orthorhombic Zr2Se [Pnnm, no. 58], (0 1 0) surface, outermost layer Se (out of ZrSe), subsurface Zr, Zr (out of ZrSe), Se, Zr, Zr2Se, Zr, Zr, Zr2Se, Zr, Se, ZrSe, Zr, Zr, ZrSe and Se
functional: r²SCAN
change in distance of the outermost Se atoms from the slab midplane on relaxation: -0.12 Å

orthorhombic tin monosulfide [Cmcm, no. 63], (0 2 1) surface, outermost layer S, subsurface Sn
functional: r²SCAN+rVV10
change in distance of the outermost S atoms from the slab midplane on relaxation: 0.06 Å

Sr13Rh2 [P-1], (132) surface, ending in 2 Sr over Sr9Rh2
functional: r²SCAN
change in distance of the outermost Sr atoms from the slab midplane on relaxation: -0.14 Å

monoclinic SrRhSi2 [P21/m, no. 11], (1 0 -1) surface, outermost layer Sr, subsurface Rh
functional: r²SCAN
change in distance of the outermost Sr atoms from the slab midplane on relaxation: 0.00 Å

cubic ScPd2Ga [Fm-3m, no. 225], (1 1 0) surface, outermost layer ScPd2Ga, subsurface ScPd2Ga
functional: r²SCAN
change in distance of the outermost Sc atoms from the slab midplane on relaxation: 0.06 Å
change in distance of the outermost Pd atoms from the slab midplane on relaxation: -0.13 Å
change in distance of the outermost Ga atoms from the slab midplane on relaxation: -0.03 Å

orthorhombic CaPtSn [Pnma, no. 62], (0 0 1) surface, outermost layer Ca, subsurface Pt
functional: r²SCAN
change in distance of the outermost Ca atoms from the slab midplane on relaxation: -0.13 Å

rhombohedral V2PdC [R-3m, no. 166], (10-14) surface, outermost layer V, subsurface PdC
functional: r²SCAN
change in distance of the outermost V atoms from the slab midplane on relaxation: -0.21 Å

monoclinic Sr2NbN3 [C2/c, no. 15], (0 1 0) surface, outermost layer 2 Sr, subsurface 2 N
functional: r²SCAN
change in distance of the outermost Sr atoms from the slab midplane on relaxation: -0.15 Å

monoclinic PbTi2O6 [C2/m, no. 12], (0 1 0) surface, outermost layer PbTi2O6, subsurface PbTi2O6
functional: r²SCAN
change in distance of the outermost Ti atoms from the slab midplane on relaxation: -0.08 Å
change in distance of the outermost Pb atoms from the slab midplane on relaxation: -0.27 Å

orthorhombic lithium copper vanadate, (0 0 1) surface, outermost layer a half layer of Li, subsurface 2 O
functional: r²SCAN
change in distance of the outermost Li atoms from the slab midplane on relaxation: -0.26 Å

monoclinic SrCrP2O7 [P21/c, no. 14], (0 0 1) surface, outermost layer O, subsurface Sr
functional: r²SCAN+U
change in distance of the outermost O atoms from the slab midplane on relaxation: -0.47 Å

hcp Cd [P63/mmc], (10-10) surface, ending in Cd over Cd
functional: r²SCAN
change in distance of the outermost Cd atoms from the slab midplane on relaxation: 0.02 Å

orthorhombic bismuth trifluoride, (0 1 0) surface, outermost layer F, subsurface BiF
functional: r²SCAN
change in distance of the outermost F atoms from the slab midplane on relaxation: -0.04 Å

tetragonal ordered Hf0.5Ti0.5O2 [I41md, no. 109], (1 1 0) surface, outermost layer 2 O, subsurface HfTi
functional: r²SCAN
change in distance of the outermost O atoms from the slab midplane on relaxation: 0.05 Å

trigonal silver indium molybdate [P-3m1, no. 164], (10-11) surface, outermost layer a half layer of Ag, subsurface O
functional: r²SCAN
change in distance of the outermost Ag atoms from the slab midplane on relaxation: -0.52 Å

tetragonal Sc2TiRh5B2 [P4/mbm, no. 127], (3 1 1) surface, outermost layer a half layer of Rh, subsurface ScRhB
functional: r²SCAN
change in distance of the outermost Rh atoms from the slab midplane on relaxation: -0.36 Å

V [Im-3m], (110) surface, ending in V over V
functional: r²SCAN
change in distance of the outermost V atoms from the slab midplane on relaxation: -0.13 Å

Na2ZnB6O11 [C2/c], (20-1) surface, ending in half a plane of B over O
functional: r²SCAN
change in distance of the outermost B atoms from the slab midplane on relaxation: -0.52 Å

monoclinic BiInS3 [P21/m, no. 11], (1 0 1) surface, outermost layer S, subsurface S and In
functional: r²SCAN+rVV10
change in distance of the outermost S atoms from the slab midplane on relaxation: -0.04 Å

LaRu2RhB2 [Cmmm], (110) surface, ending in half a plane of LaRu over B
functional: r²SCAN
change in distance of the outermost La atoms from the slab midplane on relaxation: -0.40 Å
change in distance of the outermost Ru atoms from the slab midplane on relaxation: -0.20 Å

orthorhombic BaIn [Cmcm, no. 63], (0 0 1) surface, outermost layer BaIn, subsurface BaIn
functional: r²SCAN
change in distance of the outermost Ba atoms from the slab midplane on relaxation: 0.18 Å
change in distance of the outermost In atoms from the slab midplane on relaxation: -0.09 Å

inverse perovskite Sr3PbO, (1 0 0) surface, outermost layer a half layer of Sr2O, subsurface SrPb
functional: r²SCAN+rVV10
change in distance of the outermost Sr atoms from the slab midplane on relaxation: -0.17 Å
change in distance of the outermost O atoms from the slab midplane on relaxation: -0.21 Å

orthorhombic PuOsB4 [Cmmm, no. 65], (2 2 1) surface, outermost layer 2 B, subsurface B
functional: r²SCAN
change in distance of the outermost B atoms from the slab midplane on relaxation: -0.17 Å

NaCl-type yttrium bismuthide, (1 0 0) surface, outermost layer YBi, subsurface YBi
functional: r²SCAN+rVV10
change in distance of the outermost Y atoms from the slab midplane on relaxation: -0.13 Å
change in distance of the outermost Bi atoms from the slab midplane on relaxation: 0.14 Å

orthorhombic LuGa2 [Imma, no. 74], (0 1 1) surface, outermost layer Ga, subsurface Ga and Lu
functional: r²SCAN
change in distance of the outermost Ga atoms from the slab midplane on relaxation: -0.19 Å

tetragonal SrAgTeF [P4/nmm, no. 129], (1 0 0) surface, outermost layer SrAgTeF, subsurface SrAgTeF
functional: r²SCAN
change in distance of the outermost Ag atoms from the slab midplane on relaxation: -0.36 Å
change in distance of the outermost Sr atoms from the slab midplane on relaxation: -0.26 Å
change in distance of the outermost Te atoms from the slab midplane on relaxation: 0.20 Å
change in distance of the outermost F atoms from the slab midplane on relaxation: -0.22 Å

tetragonal ordered Sn0.75Ge0.25Te [P4/mmm, no. 123], (0 0 1) surface, outermost layer a half layer of SnTe, subsurface SnTe and GeTe
functional: r²SCAN+rVV10
change in distance of the outermost Sn atoms from the slab midplane on relaxation: -0.22 Å
change in distance of the outermost Te atoms from the slab midplane on relaxation: -0.02 Å

orthorhombic ErCoC2 [Amm2, no. 38], (1 0 0) surface, outermost layer a half layer of Er, subsurface CoC2
functional: r²SCAN
change in distance of the outermost Er atoms from the slab midplane on relaxation: -0.32 Å

tetragonal Sr2ZnMoO6 [I4/m, no. 87], (1 0 1) surface, outermost layer a half layer of Zn, subsurface O
functional: r²SCAN
change in distance of the outermost Zn atoms from the slab midplane on relaxation: -0.59 Å

monoclinic CaIrO4 [P21, no. 4], (1 0 0) surface, outermost layer O, subsurface O and CaIr
functional: r²SCAN
change in distance of the outermost O atoms from the slab midplane on relaxation: -0.54 Å

tetragonal LaPd2SbP [P4/nmm, no. 129], (1 0 1) surface, outermost layer La, subsurface PdP
functional: r²SCAN
change in distance of the outermost La atoms from the slab midplane on relaxation: -0.32 Å

monoclinic Sr3Cu2Ga4 [C2/m, no. 12], (0 0 1) surface, outermost layer Ga, subsurface Sr
functional: r²SCAN
change in distance of the outermost Ga atoms from the slab midplane on relaxation: -0.19 Å